{"compound": "trigonal SiOS3", "space_group": "P31", "system": "nitrogen atom occupying an oxygen lattice site", "method": "the study of a defect (r2SCAN+rVV10, along one configuration coordinate)", "room-temperature width of the acceptor's emission band [eV]": 0.30, "defect's Huang-Rhys factor": 4.2}
{"compound": "tetragonal AgMgCdAlS4", "space_group": "I-4", "system": "palladium atom occupying a silver lattice site", "method": "the study of a defect (r2SCAN+rVV10, along one configuration coordinate)", "room-temperature width of the acceptor's emission band [eV]": 0.39, "defect's Huang-Rhys factor": 18.7}
{"compound": "orthorhombic LuSI", "space_group": "Pmmn", "system": "phosphorus atom occupying a sulfur lattice site", "method": "the study of a defect (r2SCAN+rVV10, along one configuration coordinate)", "remark": "relaxed again to a c axis 11% shorter than its try's", "room-temperature width of the acceptor's emission band [eV]": 0.40, "defect's Huang-Rhys factor": 29.4}
{"compound": "tetragonal AgInGeS4", "space_group": "I-4", "system": "gallium atom occupying a germanium lattice site", "method": "the study of a defect (r2SCAN, along one configuration coordinate)", "room-temperature width of the acceptor's emission band [eV]": 0.17}
{"compound": "wurtz-stannite Li2CdSiS4", "system": "phosphorus atom occupying a sulfur lattice site", "method": "the study of a defect (r2SCAN, along one configuration coordinate)", "room-temperature width of the acceptor's emission band [eV]": 0.46, "defect's Huang-Rhys factor": 13.8}
{"compound": "orthorhombic Li2CuI3", "space_group": "Cmc21", "system": "tellurium atom occupying an iodine lattice site", "method": "the study of a defect (r2SCAN+rVV10, along one configuration coordinate)", "room-temperature width of the acceptor's emission band [eV]": 0.30, "defect's Huang-Rhys factor": 8.5}
{"compound": "monoclinic Se2S7", "space_group": "C2", "system": "arsenic atom occupying a selenium lattice site", "method": "the study of a defect (r2SCAN+rVV10, along one configuration coordinate)", "room-temperature width of the acceptor's emission band [eV]": 0.27, "defect's Huang-Rhys factor": 10.0}
{"compound": "Al2Te3", "space_group": "P61", "system": "Sb on Te's site", "method": "the study of a defect (r2SCAN+rVV10, along one configuration coordinate)", "room-temperature width of the acceptor's emission band [eV]": 0.27, "defect's Huang-Rhys factor": 6.4}
{"compound": "tetragonal MgGeP2", "space_group": "I-42d", "system": "lithium atom occupying a magnesium lattice site", "method": "the study of a defect (r2SCAN, along one configuration coordinate)", "room-temperature width of the acceptor's emission band [eV]": 0.26, "defect's Huang-Rhys factor": 5.9}
{"compound": "α-Be3N2", "system": "lithium atom occupying a beryllium lattice site", "method": "the study of a defect (r2SCAN, along one configuration coordinate)", "room-temperature width of the acceptor's emission band [eV]": 0.59, "defect's Huang-Rhys factor": 5.4}
{"compound": "monoclinic Mg2HgZn2S5", "space_group": "C2", "system": "phosphorus atom occupying a sulfur lattice site", "method": "the study of a defect (r2SCAN+rVV10, along one configuration coordinate)", "room-temperature width of the acceptor's emission band [eV]": 0.39, "defect's Huang-Rhys factor": 13.8}
{"compound": "wurtzite BeSe", "space_group": "P63mc", "system": "As on Se's site", "method": "the study of a defect (r2SCAN+rVV10, along one configuration coordinate)", "room-temperature width of the acceptor's emission band [eV]": 0.39, "defect's Huang-Rhys factor": 6.5}
{"compound": "NaAgMgSnO4", "space_group": "P21/c", "system": "Pd on Ag's site", "method": "the study of a defect (r2SCAN+rVV10, along one configuration coordinate)", "room-temperature width of the acceptor's emission band [eV]": 0.35, "defect's Huang-Rhys factor": 3.8}
{"compound": "SiSe2", "space_group": "I-42d", "system": "As on Se's site", "method": "the study of a defect (r2SCAN, along one configuration coordinate)", "room-temperature width of the acceptor's emission band [eV]": 0.36, "defect's Huang-Rhys factor": 8.8}
{"compound": "LiCuZnSiS4", "space_group": "Pc", "system": "Ni on Cu's site", "method": "the study of a defect (r2SCAN, along one configuration coordinate)", "room-temperature width of the acceptor's emission band [eV]": 0.31, "defect's Huang-Rhys factor": 7.4}
{"compound": "hexagonal Y3CuSiS7", "space_group": "P63", "system": "phosphorus atom occupying a sulfur lattice site", "method": "r2SCAN meta-GGA", "room-temperature width of the acceptor's emission band [eV]": 0.41, "defect's Huang-Rhys factor": 17.3}